Simulation summary

Measurements on Ni3P (I-4) find a = 8.954, c = 4.386 Å (tI32). DFT-PBE predicts that nickelphosphide (Ni3P) has a cell length a of 8.957 Å and a c of 4.382 Å.

PBE+D3 gives LiEuPSe4 in Ama2, #40 a formation energy of -0.9 eV/atom.